Calculations on a Ga atom (bonded to 4 O at 1.83 to 1.86 Å) (the lower in coupling of 2 such) in low-density a-InGaZnO4 (ρ = 4.75 g/cm³) (pristine structure from quench run 8) with HSE06 on r²SCAN geometries (remark: such values missed their lab check; a learned potential made the glass) yield a ⁷¹Ga quadrupolar coupling constant C_Q of -17.4 MHz.